Simulation summary

According to PET-OMat-S (machine-learned potential), KLuO2 [P63/mmc, no. 194] (pressure: 10 GPa) has a Voigt–Reuss–Hill shear modulus of 68.82 GPa, an isotropic Young's modulus in the Voigt–Reuss–Hill (VRH) scheme of 174.8 GPa, an elastic stiffness constant C11 of 257.4 GPa, an elastic stiffness constant C12 of 87.86 GPa, an elastic stiffness constant C13 of 67.25 GPa and an elastic stiffness constant C33 of 195.7 GPa.

According to HSE12, Hf3TiRh4Si4 [Cc, no. 9] has a density of electronic states g(E) within roughly 0.4 eV on either side of the Fermi level of 0.449 states/eV per atom.

According to DFT (r2SCAN), Hf2CoNiSi2Ge2 [P1, no. 1] (P1 chemical order, 38% hetero-pairs) has a density of electronic states g(E) within roughly 0.4 eV on either side of the Fermi level of 0.359 states/eV per atom and an E − E(Pm order, 75% unlike pairs) of -4.933 meV/atom.

At the hybrid DFT (HSE06) level, LiZrIrSi [F-43m] shows a formation energy per atom of -0.98 eV atom⁻¹.

At the PET-MAD-S 1.6 (machine-learned potential) level, BaCdPCl [R3m, no. 160] (at the lattice parameters of BaSrPCl) shows a Voigt–Reuss–Hill shear modulus of 7.89 GPa, an isotropic Young's modulus in the Voigt–Reuss–Hill (VRH) scheme of 19.71 GPa, an elastic stiffness constant C11 of 58.17 GPa, an elastic stiffness constant C12 of 7.34 GPa, an elastic stiffness constant C13 of 1.76 GPa and an elastic stiffness constant C33 of 11.99 GPa.

According to TM, Ba4Ga [I4/m] has a mean atomic volume of 48.2 Å³/atom.

According to DFT (r2SCAN), Sr2AgGa [R3m, no. 160] has a mean atomic volume of 36.2 Å³/atom.

At the PET-OMAD-S (machine-learned potential) level, Mg2Ge3ZnS6 [P2/m, no. 10] shows a lowest ω_opt(Γ) (< 0 if imaginary) of 33.28 cm⁻¹.

According to DFT (PBEsol), CaTaO2 [C2/m] (on the lattice of CaVO2) has a mean nearest-neighbour distance of 2.202 Å and a ⟨dNN⟩ (Ta site, 6-fold coordination) of 2.192 Å.

According to DFT (PBEsol), YCoZn4 [F-43m, no. 216] has a mean atomic volume of 14.9 Å³/atom.

According to DFT (r2SCAN), Co3Ga2In2 [R-3m] (+1.5% biaxial strain in the (10-10) plane) has a density of electronic states g(E) within roughly 0.2 eV on either side of the Fermi level of 0.861 states/eV per atom, a strain energy per atom of 4.614 meV/atom and a mean in-plane normal stress in the tension-positive convention of 3.469 GPa.

At the LDA (VWN) level, LiNbFeSn [F-43m, no. 216] (+0.5% biaxial strain parallel to (001)) shows a computed direct gap Eg,dir of 1.286 eV.

According to PET-MAD-S 1.6+D3(BJ) (machine-learned potential), In7GaSb8 [P-4m2, no. 115] (-0.8% uniaxial deformation along [110]) has a mean atomic volume of 33.6 Å³/atom.

At the r²SCAN+rVV10 level, Hf4SnSe8Te2 [P3m1] shows an a-axis lattice constant of 3.806 Å, a length of lattice vector c of 31.76 Å, a crystallographic density Dx of 7.166 g/cm3 and a mean nearest-neighbour distance of 2.704 Å.

At the MACE-MPA-0 (machine-learned potential) level, MnRhPd6 [Fmmm, no. 69] shows a mean atomic volume of 15.2 Å³/atom.

According to MACE-MPA-0 (machine-learned potential), Ru2Sb3 [R-3c, no. 167] has a lowest ω_opt(Γ) (< 0 if imaginary) of -39.89 cm⁻¹.